Simulation summary

Task: estimate the r²SCANh+D4+SOC result for CaS (calcium sulfide) (space group Fm-3m, cubic) (on the lattice of CaSe).
Answer: calculated smallest direct gap 4.431 eV
As measured, unstrained CaS (NaCl structure, Fm-3m) has a smallest direct gap of 5.34 eV (2 K, at X).

Q: What does PET-OMAD-S (machine-learned potential) give for Pb4AgSe4S4 (space group R3m, rhombohedral) (remark: without LO-TO splitting)?
A: The highest zone-center phonon frequency is 301 cm⁻¹.

Task: estimate the PBEsol result for hexagonal niobium diboride (-1% uniaxial strain along [0001]).
Answer: density of states within about 0.2 eV of the Fermi level 0.329 states/eV per atom, mean Fermi velocity 8.319 10⁵ m/s, energy relative to the unstrained cell 1.183 meV/atom and uniaxial stress, positive in tension -3.599 GPa

Task: estimate the PBEsol result for half-Heusler NiDySb.
Answer: net magnetic moment 1.6 μB per atom

Task: estimate the LDA (VWN) result for LiMg (space group P4/mmm) (on the lattice of LiBi).
Answer: density of states within about 0.2 eV of the Fermi level 0.449 states/eV per atom

Q: What does PBEsol give for CuLaGe (space group P63/mmc, hexagonal) (remark: doubtful)?
A: The density of states within about 0.2 eV of the Fermi level is 0.268 states/eV per atom.

Task: estimate the PBE result for a two-dimensional (2D) nanosheet of Sc2SeTe2 (-2.4% uniaxial strain in its plane, at right angles to a shortest lattice vector) (remark: doubtful).
Answer: mean electron effective mass 0.50 electron masses

Task: estimate the LDA result for η-InCu2 (on the lattice of Ni2In).
Answer: calculated band gap 0.0 eV

Task: estimate the r²SCAN0 result for GeHf2O6 (space group C2).
Answer: calculated smallest direct gap 6.986 eV

Q: What does Stillinger-Weber (force field) give for ZnCd2Se3 (space group I-4m2, tetragonal) (-2% biaxial strain in the (001) plane)?
A: The volume is 25 Å³ per atom.

Task: estimate the MACE-MPA-0 (machine-learned potential) result for CdIn2Se2Te2 (space group Ama2).
Answer: bulk modulus 25 GPa

Q: What does r2SCAN give for Zr2CoNaF11 (space group C2/m, monoclinic)?
A: The calculated gap between filled and empty bands at the mesh's k-points, which can be wider than the band gap (0 if under 0.1 eV) is 1.95 eV.

Q: What does PBE give for RuCo3GeSi3 (space group R3, rhombohedral)?
A: The volume is 12 Å³ per atom.

Task: estimate the PET-OMAD-S (machine-learned potential) result for In3P2As (space group I-4m2, tetragonal).
Answer: shear modulus (Hill average) 29.12 GPa, Young's modulus (Hill average) 75.44 GPa, elastic constant C11 107.6 GPa, elastic constant C12 28.43 GPa, elastic constant C13 48.88 GPa and elastic constant C33 85.25 GPa

Q: What does PET-OMat-S (machine-learned potential) give for Sn6SSe3Te2 (space group C2/m, monoclinic)?
A: The volume is 29 Å³ per atom.

Q: What does optB88-vdW give for CdSnO2 (space group P4mm, tetragonal) (on the lattice of SnZnO2)?
A: The mean electron effective mass is 0.38 electron masses.

Q: What does HSE06 give for CuScOTe (space group Pmm2, orthorhombic) (+3% biaxial strain in the (001) plane, other dimensions held)?
A: The calculated smallest direct gap is 0.468 eV.

Q: What does PBEsol give for AlBN2 (space group P3m1, trigonal) (at 4 GPa)?
A: The static dielectric constant is 10.

Task: estimate the PBE result for L12 FePt3 (remark: not the ground state).
Answer: density of states within about 0.2 eV of the Fermi level 1.107 states/eV per atom, mean Fermi velocity 3.171 10⁵ m/s, spin polarisation near the Fermi level -36.29 %, shear modulus (Hill average) 80.77 GPa, Young's modulus (Hill average) 216.5 GPa and elastic constant C11 305.0 GPa

Task: estimate the PBEsol result for Zr2HfN3 (space group Cm, monoclinic) (+2.4% uniaxial strain along [001]).
Answer: volume 12 Å³ per atom

Q: What does PBEsol give for TaLi2SbO6 (space group R3, rhombohedral)?
A: The mean electron effective mass is 0.70 electron masses.

Q: What does PET-OMAD-S (machine-learned potential) give for Li3As (space group P63/mmc)?
A: The shear modulus (Hill average) is 30.02 GPa, the Young's modulus (Hill average) is 69.79 GPa, the elastic constant C11 is 88.12 GPa, the elastic constant C12 is 17.22 GPa, the elastic constant C13 is 1.29 GPa and the elastic constant C33 is 94.59 GPa.

Q: What does PW91 give for TaBiSe4 (space group Cmmm, orthorhombic)?
A: The density of states within about 0.2 eV of the Fermi level is 0.219 states/eV per atom.

Q: What does PBEsol give for RuHfBa2O6 (space group Fm-3m, cubic) (-0.75% uniaxial strain along [001])?
A: The volume is 13 Å³ per atom.